[GGA-PBE] Mg₃Pd (P6₃/mmc, #194): density = 3.76 g/cm³, energy above competing phases = 19 meV/atom, cohesive energy = 2.46 eV/atom, states at Fermi level = 0.48 per eV per atom
[r²SCAN] GdGe₂Mn₂ (I4/mmm, #139): density = 7.46 g/cm³, energy above competing phases = -74 meV/atom, cohesive energy = 4.22 eV/atom, states at Fermi level = 0.51 per eV per atom
[r²SCAN] ThRu2SiC (Cmcm): density = 9.97 g/cm³, energy above competing phases = -26 meV/atom, cohesive energy = 6.84 eV/atom, states at Fermi level = 0.37 per eV per atom
[r²SCAN] F₂Rh (P2₁/c, #14): density = 5.94 g/cm³, cohesive energy = 3.79 eV/atom
[r2SCAN+rVV10] Cl₂InTl (Fm-3m, #225): density = 5.98 g/cm³, energy above competing phases = 50 meV/atom, cohesive energy = 2.99 eV/atom
[r2SCAN+rVV10] Co₂CsP₂ (I4/mmm, #139): density = 5.38 g/cm³, energy above competing phases = -76 meV/atom, cohesive energy = 4.16 eV/atom, states at Fermi level = 0.33 per eV per atom
[r²SCAN] Al₂NpSi₂ (P-3m1, #164): density = 5.65 g/cm³, energy above competing phases = -8 meV/atom, cohesive energy = 4.51 eV/atom, states at Fermi level = 0.40 per eV per atom
[r²SCAN] O₃Rb₂Sn₂ (R-3m, #166): density = 4.65 g/cm³, energy above competing phases = -62 meV/atom, cohesive energy = 3.93 eV/atom
[r²SCAN] AgAuS2 (P21/c): density = 7.48 g/cm³, energy above competing phases = 24 meV/atom, cohesive energy = 3.15 eV/atom
[r²SCAN] Al₄EuY (F-43m, #216): density = 4.63 g/cm³, energy above competing phases = 9 meV/atom, cohesive energy = 3.95 eV/atom, states at Fermi level = 0.48 per eV per atom
[r2SCAN+rVV10] CoIrNa₂S₄ (C2/m, #12): density = 5.23 g/cm³, energy above competing phases = 6 meV/atom, cohesive energy = 4.24 eV/atom
[r²SCAN] Ni₄PSi (P4/mmm, #123): density = 6.81 g/cm³, energy above competing phases = 74 meV/atom, cohesive energy = 4.90 eV/atom, states at Fermi level = 0.76 per eV per atom
[r2SCAN+rVV10] La₂MgSb₂Sc (P-4m2, #115): density = 5.81 g/cm³, energy above competing phases = 110 meV/atom, cohesive energy = 4.27 eV/atom, states at Fermi level = 0.86 per eV per atom
[r2SCAN+rVV10] rock-salt SeSn (Fm-3m, #225): density = 6.12 g/cm³, energy above competing phases = 41 meV/atom, cohesive energy = 3.52 eV/atom, states at Fermi level = 0.01 per eV per atom; vs experimental value: SeSn (Pnma): cohesive energy = 619 kJ/mol (heats of formation); SeSn (orthorhombic, Pnma): density = 6.179 g/cm³ (300 K)
[r²SCAN] Cs₂H₄Zn (Pnma, #62): density = 3.72 g/cm³, energy above competing phases = -47 meV/atom, cohesive energy = 2.08 eV/atom
[r2SCAN+rVV10] KN₃ (Pa-3, #205): density = 1.81 g/cm³, cohesive energy = 4.03 eV/atom; vs experimental value: KN3 (I4/mcm): density = 2.038 g/cm³